C54-TiSi₂, neutral vacant Si site, 36-atom cell, Si-rich by PBE → E_f 2.4 eV
AlBN2 in Pmc21, neutral N vacancy (next to 2 Al and 2 B), 64-atom cell, from the pure elements by LDA (remark: doubtful: it includes the strain energy of another functional's geometry) → E_f 5.8 eV
monoclinic InGaAl₂O₆ in No. 8, neutral In-on-Al antisite (site 2 of 2), 30-atom cell by HSE06@PBE → computed maximum bandgap in the neighbourhood of the Fermi energy 4.287 eV, computed energy separation between the highest filled and lowest empty states 4.287 eV
rhombohedral K₄ZnAs₂ (112̄0) in No. 166, 11.4 Å film by PBE0@PBE → CBM depth below vacuum 1.8 eV